Simulation summary

With r²SCAN+rVV10, we obtain for one CH4 molecule in amorphous SiO2 (at one cell's bottleneck, in a ring of 9 Si and 9 O atoms, centred 2.59 Å from the nearest atom of the undisturbed glass, closest contact H to O 2.31 Å, at the transition state) (remark: a learned potential made the glass) a net charge of the molecule from Bader analysis of 0.02 e, a longest intramolecular bond length of 1.090 Å, a max. atomic displ. (host atoms) of 0.33 Å and a glass strain energy of 0.16 eV.